Computed values

Pd4Cu5Al in P-1 by r²SCAN -> ε″ (interband, 3 eV) 9.4, ε″ (interband, 5 eV) 5.1
Ti2Ta2VB6 in Cmmm by r²SCAN -> ε″ (interband, 0.5 eV) 62, ε″ (interband, 0.75 eV) 46, ε″ (interband, 1 eV) 38, ε″ (interband, 1.25 eV) 34, ε″ (interband, 1.5 eV) 25, ε″ (interband, 2 eV) 19
ErMgPd in P-62m by r²SCAN -> ε″ (interband, 0.5 eV) 109, ε″ (interband, 0.75 eV) 66, ε″ (interband, 1 eV) 39, ε″ (interband, 1.25 eV) 22, ε″ (interband, 1.5 eV) 18, ε″ (interband, 2 eV) 14
V3Te in Pm-3n by r²SCAN -> ε″ (interband, 0.5 eV) 36, ε″ (interband, 0.75 eV) 25, ε″ (interband, 1 eV) 30, ε″ (interband, 1.25 eV) 51, ε″ (interband, 1.5 eV) 45, ε″ (interband, 2 eV) 39